DFT results

InN (P63mc) with Si on 2.78% of the In sites (8.9×10²⁰ cm⁻³), periodic array of neutral dopants, at the undoped r2SCAN lattice, no spin-orbit coupling by HSE06 on r2SCAN geometries (remark: not checked against measurements) → electron–dopant coupling strength (RMS matrix element × cell volume, Δk = 0.55 Å⁻¹, 1.44 eV from the CB edge) 25 eV Å³
InGaZnO4 (R3m) with Re on 11.1% of the In sites (1.4×10²¹ cm⁻³), crystal with Ga and Zn in separate layers, periodic array of neutral dopants, at the undoped r2SCAN lattice, no spin-orbit coupling by LAK on r2SCAN geometries (remark: not checked against measurements) → electron–dopant coupling strength (RMS matrix element × cell volume, Δk = 0.73 Å⁻¹, 1.51 eV from the CB edge) 33 eV Å³
Pb-substituted 4H-SiC (P63mc, dopant concentration 7.6×10²⁰ cm⁻³, 1.56% of Si positions), periodic array of neutral dopants, site beside 4 C (hexagonal), at the undoped r2SCAN lattice, site symmetry 3m, no spin-orbit coupling by HSE06 on r2SCAN geometries (remark: not checked against measurements; another form is close in energy, and other methods may prefer it) → electron–dopant coupling strength (RMS matrix element × cell volume, Δk = 1.18 Å⁻¹, 0.00 eV from the CB edge) 18 eV Å³
4H-SiC (P63mc) with Sb on 0.781% of the C sites (3.8×10²⁰ cm⁻³), periodic array of neutral dopants, site beside 4 Si (hexagonal), at the undoped r2SCAN lattice, site symmetry 3m, no spin-orbit coupling by TASK on r2SCAN geometries (remark: not checked against measurements; another form is close in energy, and other methods may prefer it) → electron–dopant coupling strength (RMS matrix element × cell volume, Δk = 1.18 Å⁻¹, 0.00 eV from the CB edge) 240 eV Å³
O-substituted 4H-SiC (P63mc, dopant concentration 7.6×10²⁰ cm⁻³, 1.56% of Si positions), periodic array of neutral dopants, site beside 4 C (hexagonal), at the undoped r2SCAN lattice, site symmetry m, no spin-orbit coupling by LAK on r2SCAN geometries (remark: not checked against measurements; another form is close in energy, and other methods may prefer it) → electron–dopant coupling strength (RMS matrix element × cell volume, Δk = 1.18 Å⁻¹, 0.00 eV from the CB edge) 39 eV Å³
V-substituted ZnO (P63mc, Zn-site dopant fraction 2.78%, dopant concentration 1.2×10²¹ cm⁻³), periodic array of neutral dopants, at the undoped r2SCAN lattice, no spin-orbit coupling by LAK on r2SCAN geometries (remark: not checked against measurements) → electron–dopant coupling strength (RMS matrix element × cell volume, Δk = 0.60 Å⁻¹, 1.05 eV from the CB edge) 20 eV Å³
Ti-substituted Zn₂SnO₄ (P₄₁₂₂) (3.12% Zn-site substitution, [Ti] = 7.7×10²⁰ cm⁻³), periodic array of neutral dopants, site beside 6 O, at the undoped r2SCAN lattice, no spin-orbit coupling by LAK on r2SCAN geometries (remark: not checked against measurements) → electron–dopant coupling strength (RMS matrix element × cell volume, Δk = 0.63 Å⁻¹, 1.11 eV from the CB edge) 11 eV Å³
AlP:Se (F-43m, [Se] = 1.5×10²¹ cm⁻³, 6.25% of the P sublattice), periodic array of neutral dopants, at the undoped r2SCAN lattice, no spin-orbit coupling by TASK on r2SCAN geometries (remark: not checked against measurements) → electron–dopant coupling strength (RMS matrix element × cell volume, Δk = 1.15 Å⁻¹, 0.00 eV from the CB edge) 81 eV Å³
Te-doped 2H-MoSe₂ (P63/mmc) with 2.08% of Se sites substituted (6.7×10²⁰ cm⁻³), bulk layered crystal, periodic array of neutral dopants, at the undoped r2SCAN+rVV10 lattice, no spin-orbit coupling by LAK on r2SCAN+rVV10 geometries (remark: not checked against measurements) → electron–dopant coupling strength (RMS matrix element × cell volume, Δk = 0.63 Å⁻¹, 0.01 eV from the CB edge) 4 eV Å³